Crystal & Method & Remark & Result \\
\hline
tetragonal AgGaSe₂ (101) on top of tetragonal CdSiAs₂ (101), lattice match 2 & r²SCAN+rVV10 with dielectric-dependent hybrid r²SCAN band edges & this method missed its lab check & valence offset (film less substrate) -0.89 eV; conduction offset (film less substrate) -0.83 eV \\
cubic ZrC (100)/cubic GaSb (110) interface & r²SCAN+rVV10 & - & shortest distance across 2.02 Å; interface dipole -0.33 eV \\
hexagonal CdSe (101̄0)/monoclinic SrSiO₃ (101̄) interface & r²SCAN+rVV10 & - & work of separation 0.52 J/m²; shortest distance across 2.18 Å; interface dipole 0.44 eV \\
tetragonal TmOI (001) on top of tetragonal BaHfN₂ (001) & r²SCAN+rVV10 with HSE06 band edges & 4f levels left out & valence offset (film less substrate) -3.20 eV; conduction offset (film less substrate) -1.33 eV \\
TiN (001) on an AlF₃ (112̄0) substrate & r²SCAN+rVV10 with HSE06 band edges & - & electron barrier 1.72 eV \\
monolayer PtSTe stacked on monolayer InSe & HSE06 with r²SCAN's spin-orbit shift & - & computed lower sheet's gap 2.388 eV; computed upper sheet's gap 1.230 eV \\
OsB₂ in contact with GaP (100) & r²SCAN with HSE06 band edges & this method failed its lab check & electron barrier 1.25 eV; hole barrier 0.98 eV \\
Pt₃Ir/ZrO₂ interface & r²SCAN with HSE06 band edges & a learned potential made the glass; doubtful & hole barrier 2.862 eV \\
K on 4H-SiC(000-1) & r²SCAN with HSE06 band edges & this method failed its lab check & electron barrier 3.09 eV; hole barrier 0.05 eV \\
Ni(111) on ZrN(001) (rock salt structure) & r²SCAN+rVV10 & - & work of separation 3.18 J/m²; work of adhesion (at most twice the metal's surface energy) 3.18 J/m²; contact angle 73 degrees; spacing 2.26 Å \\
Pnma TiSi(210) on I-42m Zr3GeO8(001) & r²SCAN+rVV10 with HSE06 band edges & this method failed a lab check: a barrier's change between two metals on one substrate & electron barrier 1.51 eV; hole barrier 4.21 eV \\
junction between Hg₀.₆₂₅Cd₀.₃₇₅Te and CdS₀.₁₂₅Te₀.₈₇₅, strained to CdTe (110) & HSE06 with spin–orbit coupling & - & electron barrier from the first layer into the second 0.515 eV; hole barrier from the first layer into the second 0.333 eV; computed first layer's gap 0.210 eV; computed second layer's gap 1.058 eV \\
CoSi2 on 3C-SiC(110) & r2SCAN & - & interface energy 2.25 J/m² \\
PbTi/ZrO₂ interface & r²SCAN with HSE06 band edges & a learned potential made the glass; doubtful & hole barrier 4.022 eV \\
cubic MgSe (100) on top of cubic GaSb (100) & r²SCAN+rVV10 with HSE06 band edges & - & valence offset (film less substrate) -1.92 eV; conduction offset (film less substrate) 0.00 eV \\
film of Hf₀.₆Dy₀.₄O₁.₈ on 4H-SiC & dielectric-dependent PBE0 & a learned potential made the glass; 4f levels left out & computed insulator gap 6.100 eV \\
P42/mnm MgF2(100) on P-3m1 CaMg2Bi2(10-11) & r²SCAN+rVV10 & - & work of separation 0.62 J/m²; shortest distance across 2.00 Å; interface dipole 0.25 eV \\
junction between GaAs and MgS₀.₉₃₇₅Se₀.₀₆₂₅, strained to GaAs (110) & HSE06 with spin–orbit coupling & this method failed a lab check: barrier for electrons & electron barrier from the first layer into the second 0.509 eV \\
Ir/HfO₂ interface & r2SCAN & a learned potential made the glass & work function of the parted electrode 5.247 eV; unrelaxed work of separation 1.911 J/m² \\
tetragonal Zr₉S₂ (001) deposited on rock-salt NaI (100) & r²SCAN+rVV10 with HSE06 band edges & this method failed a lab check: a barrier's change between two metals on one substrate & electron barrier 1.05 eV; hole barrier 3.42 eV \\
Im-3m Nb(110) on Im-3 IrP3(110) & r²SCAN+rVV10 & this method failed a lab check: work of separation & work of separation 3.79 J/m² \\
trigonal Li₂CeP₂ (0001)/cubic GaAs (111)B interface & r²SCAN+rVV10 & - & work of separation 1.10 J/m²; shortest distance across 2.45 Å; interface dipole -2.27 eV \\
Pnma TiSi(210) on Pmc21 AlGaN2(010) [wurtzite (10-10)] & r²SCAN+rVV10 with HSE06 band edges & this method failed a lab check: a barrier's change between two metals on one substrate & electron barrier 1.97 eV; hole barrier 2.42 eV \\
tetragonal TeO₂ (100)/fcc Cu (111) interface & r²SCAN+rVV10 & an idealized interface; this method failed its lab check & inverse interface capacitance with relaxed ions -1.0 m²/F; added equivalent oxide thickness with relaxed ions -0.4 Å \\